Computed values

K2AuCuTe2 (P-6m2, no. 187)
functional: SCAN
remark: doubtful: it includes the strain energy of another functional's geometry
enthalpy of formation: -0.73 eV atom⁻¹

Ba4Cd2BiAsSb2 (Pm, no. 6)
functional: HSE
enthalpy of formation: -0.96 eV atom⁻¹

Hf3S3Se2Te (R3, no. 146)
functional: optB88-vdW
enthalpy of formation: -1.56 eV atom⁻¹

Cd2C3 (C2/m)
functional: r²SCAN
enthalpy of formation: 0.76 eV atom⁻¹

Pd5Sn (R32, no. 155)
functional: PET-OMat-S (machine-learned potential)
enthalpy of formation: -0.34 eV atom⁻¹

CuGa3P2Te2 (P-4m2)
functional: SG4
enthalpy of formation: -0.25 eV atom⁻¹

MgH2 (Pnma, no. 62)
functional: RPA@r2SCAN
enthalpy of formation: -0.18 eV atom⁻¹
measured: MgH2 (rutile, P42/mnm): formation enthalpy = -75.3 kJ/mol

Ti4In3 (P6/mmm, no. 191)
functional: r²SCAN
enthalpy of formation: -0.08 eV atom⁻¹

Ge3Sn3C2 (Cm, no. 8)
functional: r²SCAN
enthalpy of formation: 0.58 eV atom⁻¹

HgGa4P4Te (R3m, no. 160)
functional: r²SCAN
enthalpy of formation: -0.36 eV atom⁻¹

Al7P2N3Sb2 (R3m)
functional: HSE
enthalpy of formation: -0.47 eV atom⁻¹

TaPt6Sn (P4/mmm, no. 123)
functional: MACE-MPA-0 (machine-learned potential)
enthalpy of formation: -0.55 eV atom⁻¹